Formula	Symmetry	Case	Method	Result
nickel dioxide	No. 87	-	r2SCAN+U	net magnetization 0.00 μB per atom
La3Ga3Al2O12	No. 230	-	r2SCAN meta-GGA	formation energy from the elements -3.04 eV per atom
Pt2SeS	No. 115	temperature: 300	Boltzmann equation in PET-MAD, on a structure that the potential relaxed and DFT didn't	MLIP-BTE fraction of phonon thermal conductivity arising from intermode tunneling at room temperature 0.04 %; four-phonon scattering rate normalized to the total rate for heat-carrying phonons at room temperature (BTE with MLP force constants) 7.2 %; mean free path above which phonons carry half of the heat at room temperature (Boltzmann transport, machine-learned potential) 207.3 nm; lattice thermal conductivity along the a axis at room temperature from the Boltzmann transport equation with a machine learning interatomic potential 50.82 W/mK; κ_ph,b (300 K, MLIP + BTE) 50.82 W/mK; lattice thermal conductivity κ_L in the c direction at room temperature from the phonon BTE with a machine learning interatomic potential 39.20 W/mK
Sc3HfN4	No. 221	spin-orbit: if heavy	the Boltzmann equation for a metal (r2SCAN, scaled by Ziman's formula, with PBEsol's spin-orbit correction)	electrical resistivity due to phonon scattering at 77 K in the Ziman approximation, using r2SCAN with any correction for spin-orbit interaction 0.61 μΩ-cm
BeGaBO4	R3	temperature: 300	r2SCAN meta-GGA	largest principal value of the r2SCAN BTE lattice thermal conductivity tensor at room temperature 27.13 W/mK; isotropic average of the lattice thermal conductivity tensor at room temperature without isotopic disorder (phonon Boltzmann equation, r2SCAN meta-GGA) 21.55 W/mK; r2SCAN BTE 4ph share of heat-carrying phonon scattering at room temperature 3.5 %; Λ_50 at room temperature (phonon BTE, r2SCAN) 197.4 nm; aa component of the lattice thermal conductivity tensor at room temperature (BTE with r2SCAN force constants) 18.37 W/mK; BTE-calculated b-direction phonon thermal conductivity κ_ph at room temperature in r2SCAN 18.37 W/mK
SnGe2O6	No. 162	-	HSE06 hybrid DFT	theoretical minimum direct energy gap 3.49 eV
Cu3VS4	No. 215	temperature: 300, grain: 50	Boltzmann equation in PET-MAD, on a structure that the potential relaxed and DFT didn't	mean LTC in 50 nm grains at room temperature from Boltzmann transport calculations using a machine-learned force field 2.41 W/mK
MgAl2Ta2O9	No. 9	(11-1) facet	r2SCAN meta-GGA	γ_surf 1.54 J/m2
Ga2Al4Sb3As3	No. 5	-	r2SCAN+rVV10	net magnetization 0.00 μB per atom
SrCa2PbTe4	No. 123	-	r2SCAN+rVV10	bulk elastic modulus 41 GPa
CaScGe	Pnma	-	r2SCAN meta-GGA	formation energy from the elements -0.70 eV per atom
KBaBiUO7	Ama2	-	Boltzmann equation in r2SCAN	ratio of coherence conductivity κ_c to total lattice thermal conductivity κ_L at room temperature (BTE with the r2SCAN functional) 16.23 %; κ_L,max/κ_L,min at room temperature (r2SCAN, BTE) 1.59; smallest principal value of the lattice thermal conductivity tensor at room temperature from the Boltzmann transport equation with r²SCAN 1.91 W/mK; mean fractional phonon linewidth at room temperature from r²SCAN Boltzmann transport calculations 3.06 %; BTE-calculated mean phonon thermal conductivity κ_ph at room temperature using the r²SCAN functional 2.52 W/mK